TiWMo2Co12 (space group P-6m2), Pb substituting for Mo, 1 in 6 / DFT (r2SCAN) / substitution energy 2.6 eV